DFT results

rhombohedral Sn3Te4 in R-3m by r2SCAN+rVV10 -> density of states within about 0.4 eV of the Fermi level 0.462 states/eV per atom
Ba4CaSn3O12 in Im-3m, neutral O vacancy (next to 1 Ca and 1 Sn), 40-atom cell, from the pure elements by GGA-PBEsol -> formation energy -0.1 eV
monoclinic Cs2OsO2F4 in C2/m by SevenNet-0 (machine-learned potential) -> volume 20 Å³/atom
tetragonal Fr5HF4(001) in I4/m, 6.1 Å thick by GGA-PBEsol -> electron affinity 0.7 eV
triclinic Ta2AgF12 in P-1, sheet, 1L by r2SCAN+D3(BJ) -> work function 8.9 eV
cubic CoNiZnGe(110) in F-43m, 6.0 Å thick by r²SCAN (remark: doubtful) -> density of states within about 0.2 eV of the Fermi level 0.522 states/eV per atom, spin polarisation near the Fermi level -16.62 %
tetragonal SrPtGa3(100) in I4mm, 13.1 Å thick by r²SCAN -> mean distance to the nearest neighbour 2.669 Å, distance between the film's outermost nuclei 11.34 Å, shortest distance between two atoms 2.496 Å
cubic CoGaGe in F-43m by r²SCAN -> lattice constant a 5.586 Å, density 7.672 g/cm³, mean distance to the nearest neighbour 2.419 Å, shortest distance between two atoms 2.419 Å
monoclinic ZrTa8Nb2(001) in C2/m, 7.1 Å thick by PET-MAD-S 1.6 (machine-learned potential) -> surface energy 2.8 J/m2
tetragonal KMgCl3 in P4/mbm, neutral Vac_Cl (2-fold site), supercell size: 40 atoms, reference: pure elements by HSE (remark: doubtful: it includes the strain energy of another functional's geometry) -> formation energy 4.6 eV
triclinic SnPbSi8Ge8C2 in P1 by PET-OMat-S (machine-learned potential) -> transverse speed of sound in a polycrystal 3.100 km/s, elastic Debye temperature 373.7 K
Sc7SnO12 in P1, close pair by MACE-MPA-0 (machine-learned potential) -> interaction energy of the pair (negative for attraction) 0.518 eV
tetragonal HfTi2C2N in I4mm, neutral Vac_C (next to 4 Hf and 2 Ti), supercell size: 30 atoms, reference: pure elements by GGA-PBEsol -> formation energy 0.6 eV
trigonal CaYPd8B2 in P-31m, neutral Y_Pd (13-fold site), cell size N_atoms = 36 by r²SCAN -> mean outward shift of the defect site's first shell of neighbours 0.079 Å, largest shift of a host atom 0.451 Å
monoclinic BaAgF6(010) in C2/m, 7.7 Å thick by r²SCAN -> density of states within about 0.2 eV of the Fermi level 0.365 states/eV per atom
orthorhombic Sn2Pb2GeSTe4 in Imm2 by GGA-PBEsol (remark: doubtful) -> electron effective mass 0.20 m_e
tetragonal Ti3MoCu2(110) in P4/mmm, 4.4 Å thick by LDA -> density of states within about 0.2 eV of the Fermi level 1.097 states/eV per atom
rhombohedral Ti2Mo5(0001) in R-3m, 19.1 Å thick by HSE (remark: doubtful: it includes the strain energy of another functional's geometry) -> surface energy 3.5 J/m2
rhombohedral Ba3Mg2Al7 in R-3m, Si_Al (6-fold site), substituted fraction x = 1/28 by AM05 -> density of states within about 0.4 eV of the Fermi level 0.460 states/eV per atom
β′-MoO3, Ir_Mo (site 1 of 2), substituted fraction x = 1/8 by vdW-DF2 (remark: doubtful: it includes the strain energy of another functional's geometry) -> substitution energy 6.6 eV
As2Te3, sheet by GGA-PBEsol -> calculated widest gap near the Fermi level 0.629 eV, calculated gap between filled and empty levels 0.629 eV
orthorhombic SnCdSTe in Pmmn by r²SCAN -> density of states within about 0.4 eV of the Fermi level 0.152 states/eV per atom
orthorhombic K2AgVSe4(100) in Fddd, 4.4 Å thick by HSE -> magnetic moment 0.2 μB/atom
trigonal K3BiAs6Se12 in P-3, neutral Vac_As, supercell size: 44 atoms, reference: pure elements by optB88-vdW (remark: doubtful: it includes the strain energy of another functional's geometry) -> formation energy 1.6 eV
trigonal Hf3S5Te in P3m1, I_S (site 3 of 5), substituted fraction x = 1/20 by r2SCAN+D3(BJ) -> substitution energy 1.2 eV
RbLaSe2 in R-3m, (11-20) surface, 4.4 Å film by GGA-PBEsol -> electron affinity 2.1 eV
triclinic Ag3Zn4Al4 in P-1, neutral H_i, supercell size: 33 atoms, reference: pure elements by BEEF-vdW (remark: doubtful: it includes the strain energy of another functional's geometry) -> formation energy 0.9 eV
TeSe2 in C2, sheet, 3 layers by SCAN+rVV10 -> ionization potential 5.2 eV
In5AlP2As4 in P3m1, Ti substituting for In (site 2 of 5), 20% Ti by r2SCAN+D3(BJ) -> net spin moment of the cell 1 μB, largest spin moment on one atom 0.863 μB
Ca5As4P4 in C2/m by r2SCAN+D3(BJ) -> volume 23 Å³/atom
monoclinic Hf3VS2Se6 in Cm by r2SCAN+D3(BJ) -> density of states within about 0.4 eV of the Fermi level 0.273 states/eV per atom, spin polarisation near the Fermi level 61.47 %, largest spin moment on one atom 1.297 μB
tetragonal TaNbSi2P2 in P4mm, As_P (next to 4 Nb, 4 P and 1 Ta), substituted fraction x = 1/16 by r²SCAN -> density of states within about 0.4 eV of the Fermi level 0.221 states/eV per atom